Calculated properties

Calculations on PdPtScSn (space group F-43m) with PET-MAD-S 1.6 (machine-learned potential) yield a cell volume per atom of 17.6 Å^3/atom.
With BLYP, we obtain for ordered Mg0.5Hg0.5Te (space group Pmn21) a cell volume per atom of 37.9 Å^3/atom.
With DFT (PBEsol), we obtain for CaGe3Mg4 (space group P4/mmm) a cell volume per atom of 21.7 Å^3/atom.
Calculations on ordered In0.75Ga0.25Se0.5S0.5 (space group Cm) (at 6 GPa) with PET-OMAD-S+D3(BJ) (machine-learned potential) (remark: without LO-TO splitting) yield a highest optical phonon frequency at Γ of 309 1/cm.
With PET-OMAD-S (machine-learned potential), we obtain for AlLaSSe (space group Pm) (+0.8% equibiaxial strain in (001)) a minimum optical phonon frequency ω_min at the Γ point (imaginary modes negative) of 90.50 1/cm.
Calculations on In2Ga2AlAs5 (space group R3m) (on the lattice of In2Ga2AlP5) with evGW0@r²SCAN yield a theoretical electronic band gap of 1.52 eV.
Calculations on γ''-NbNi3 ([001] axis strained uniaxially by +2%) with r2SCAN meta-GGA yield an electronic density of states near the Fermi level (within about 0.2 eV) of 0.402 states/eV per atom, a mean Fermi speed of 4.184 10⁵ m/s, a total energy per atom referenced to zero strain of 3.289 meV atom⁻¹ and a σ_uniaxial (tensile > 0) of 4.399 GPa.
With DFT (PBEsol), we obtain for C2Ge2TaV3 (space group P3m1) a ρ(300 K) of 25.2 μΩ-cm.